Computed values

[PBEsol ΔSCF on r²SCAN geometries] wurtzite AlN (P63mc), B on Al's site next to Ca on Al's site, charge -1, atom: Ca with 5 N at 2.20 to 2.77 Å, part of the defect (remark: such values missed their lab check, which had only other elements): Ca 2p core-level shift with respect to Ca_Al in the -1 charge state = 0.24 eV
[PBEsol ΔSCF on r²SCAN geometries] GaN, Ga–Ca defect pair (Ga_i–Ca_Ga), charge 0, atom: Ca with 4 N at 2.21 to 2.26 Å, part of the defect (remark: such values missed their lab check, which had only other elements): Ca 2p core-level shift with respect to Ca_Ga in the -1 charge state = 0.68 eV